{"compound": "ordered Ba0.25Sr0.75Pb", "space_group": "Cm", "method": "DFT (r2SCAN)", "remark": "doubtful: it includes the strain energy of another functional's geometry", "ΔH_mix relative to BaPb (Cmcm) and SrPb (Cmcm) [meV atom⁻¹]": 7.036}